crystal, space group, case, method, "bond distance r_La–O (bond with the largest elongation, ε_tensile = 12.5%) [Å]", "bond distance r_La–O (bond with the largest elongation, ε_tensile = 15%) [Å]", "bond distance r_La–O (bond with the largest elongation, ε_tensile = 16.2%) [Å]", "bond distance r_La–O (bond with the largest elongation, ε_tensile = 17.5%) [Å]"
lanthanum oxide La2O3, #164, "A-type structure, in tension along [0001], other stresses relaxed", DFT-r2SCAN, 2.752, 2.878, 2.950, 3.036